Computed values

r2SCAN meta-GGA gives SiC2N4 (Pn-3m) a total (electronic + ionic) dielectric constant of 4.
DFT (PBEsol) gives Y2ZrAl6 (No. 191) a bulk modulus K of 91 GPa.
r2SCAN meta-GGA gives GeSe2O6 (P21/c) (-0.5% biaxial strain in the (100) plane) an E(ε) − E(0) of 0.176 meV/atom and a mean in-plane stress σ∥ (positive = tensile) of -0.402 GPa.
DFT (PBEsol) predicts that In4BNP4 (No. 160) (remark: without LO-TO splitting) has a highest phonon wavenumber at q = 0 (without LO–TO splitting) of 702 cm^-1.
CHGNet 0.3.0 (machine-learned potential) predicts that MoTaO4 (No. 113) (remark: doubtful: it relaxed to a cell whose proportions differ from the given one's by over 8%) has a Hill-averaged shear modulus GH of 50.38 GPa, an E_VRH of 137.9 GPa, a stiffness matrix element C11 of 208.8 GPa, a stiffness matrix element C12 of 168.9 GPa, a stiffness matrix element C13 of 140.5 GPa and a stiffness matrix element C33 of 264.1 GPa.
r2SCAN meta-GGA predicts that HgZn4Se2Te3 (No. 160) (under uniaxial strain of +2.4% in the [11-20] direction, other dimensions fixed) has a lowest optical phonon frequency at Γ (imaginary shown as negative) of 19.73 cm^-1.
DFT (PBEsol) gives LaPtGe2Si (No. 107) (remark: without LO-TO splitting) a highest phonon wavenumber at q = 0 (without LO–TO splitting) of 371 cm^-1.
r2SCAN meta-GGA gives Hf2ZrSe6 (No. 8) (remark: doubtful) a one-third of the trace of the high-frequency dielectric tensor of 11.03 and a long-wavelength index of refraction (isotropic average) of 3.322.
DFT (PBEsol) gives Sc2VMoGa2 (No. 115) (remark: doubtful) a magnetic moment of 0.1 μ_B/atom.
HSE06 hybrid DFT predicts that Pb3HgSTe3 (Pm) has a formation energy of -0.3 eV/atom.
DFT-LDA gives Cu2InAlSe4 (No. 82) (remark: doubtful: it includes the strain energy of another functional's geometry) a formation energy of -0.5 eV/atom.
PBEsol+D3(BJ) predicts that chalcopyrite magnesium germanium phosphide (remark: doubtful) has a total (electronic + ionic) dielectric constant of 12.
DFT (PBEsol) gives BaZn (No. 221) (remark: without LO-TO splitting) a highest phonon wavenumber at q = 0 (without LO–TO splitting) of 105 cm^-1.
r2SCAN meta-GGA predicts that HfTa2NbC4 (Pmmm) has a formation energy of -0.8 eV/atom.
PET-OMAD-S (machine-learned potential) gives Mg2SiGeO6 (No. 146) an average volume per atom of 9 Å³ per atom.
r2SCAN meta-GGA gives 2H delafossite copper aluminum oxide a calculated VBM–CBM gap of 2.3 eV.
r2SCAN+SOC predicts that TaNb2V2 (No. 8) has a mean density of states in a window of roughly ±0.4 eV centred on EF of 1.427 states/eV per atom and an energy of mixing ΔE_mix (reference states: TaNb4 and TaV4, both in space group I4/m) of 45.78 meV/atom.
r2SCAN+rVV10+SOC predicts that Pb2GeSn (No. 25) (P = 3 GPa) has an average volume per atom of 32 Å³ per atom.
LDA+SOC gives Na2MgSiS4 (No. 121) (remark: without LO-TO splitting) a highest phonon wavenumber at q = 0 (without LO–TO splitting) of 514 cm^-1.
HSE06 hybrid DFT predicts that MgTaZn (No. 129) has an average volume per atom of 18 Å³ per atom.
DFT (PBEsol) predicts that CdHgZn2Se4 (No. 111) has a formation energy of -0.5 eV/atom.
HSE06+D3(BJ) gives IF3 (iodine trifluoride) (No. 36) (remark: doubtful: the cell's symmetry or starting geometry may have kept it from a lower structure) a calculated direct band gap of 3.808 eV.
HSE06 hybrid DFT predicts that Cd5ZnSSe5 (R3) (+0.5% biaxial strain in the (0001) plane) has a calculated direct band gap of 1.756 eV, an E(ε) − E(0) of 0.395 meV/atom and a mean in-plane stress σ∥ (positive = tensile) of 0.461 GPa.
r2SCAN meta-GGA predicts that CaGeTe2 (No. 166) has a me* of 0.25 mₑ.
rSCAN predicts that L12 AuAg3 (Pm-3m) has a calculated VBM–CBM gap of 0.0 eV.
DFT (PBEsol) predicts that Y2HfC3 (No. 139) has a ρ(300 K) of 16 μΩ·cm.
M05 predicts that OsRuFe2P8 (No. 12) has a calculated VBM–CBM gap of 1.9 eV.
PBEsol+D4 gives B4 magnesium selenide a calculated VBM–CBM gap of 2.6 eV. As measured, MgSe (zinc blende, F-43m) has a band gap of 4.05 eV (300 K).
DFT (PBEsol) gives cubic perovskite CsYbCl3 (Pm-3m) (+0.8% uniaxial strain along [110]) (remark: doubtful) an average distance from each atom to its closest neighbor of 2.863 Å, a shortest Cs–X distance (X in the first shell) of 3.726 Å and a maximum first-shell bond length around cesium of 3.772 Å.
r2SCAN meta-GGA predicts that FeBiTe (No. 14) has an average volume per atom of 22 Å³ per atom.
MGGAC gives GaSeH (P1) a calculated direct band gap of 2.816 eV.
HSE06 hybrid DFT predicts that HfTi3N4 (No. 139) has a mean density of states in a window of roughly ±0.2 eV centred on EF of 0.322 states/eV per atom.